* Ta₃Pd (No. 65): HSEsol compression modulus 221 GPa
* CsKSe (No. 129), fixed CsKS cell: DSH computed smallest valence-to-conduction band gap at the same k-point 4.275 eV